Calculated properties

We ran r2SCAN on r2SCAN+rVV10 geometries on a surface Si atom (bonded to 3 O, and to O of the adsorbate; 1.3 Å below the adsorbate-free surface's top heavy atom) beside reacted AlMe2(OiPr) (inserted into a surface Si-O bond) on dried a-SiO2 with strained, exposed Si atoms and 1.4 free OH groups per nm² (surface coverage 0.69 nm⁻²) (remark: one small patch, and a learned potential made the glass; the surface is metastable, as it has a lower form; other products may be lower) and found that its Bader charge of Si (ground state) is 3.21 e and its Bader charge of Si (with the core hole, counting its charge) is 3.43 e.
When a surface Si atom (bonded to 2 F and 2 Si; 1.5 Å below the adsorbate-free surface's top heavy atom) beside reacted GaMe3 (split into C2H6Ga (on Si) and CH3 (on Si)) on F-terminated Si(100)-(2×1) (one F per dimer atom) (surface coverage 0.85 nm⁻²) is calculated with r2SCAN on r2SCAN+rVV10 geometries (remark: other products may be lower), the Bader charge of Si (ground state) is 1.44 e and the Bader charge of Si (with the core hole, counting its charge) is 0.82 e.
We ran r2SCAN on S replacing N (S_N) in beta-Si3N4 (charge -3, on the N site with 3 Si at 1.73 to 1.74 Å, atom: Si with 3 N at 1.98 to 1.99 Å, 1 S at 2.20 Å and 2 Si at 2.45 Å, 1.2 Å from the defect) and found that its Bader charge of Si (ground state) is 2.38 e and its change in the Bader charge of Si (from the perfect crystal) is -0.70 e.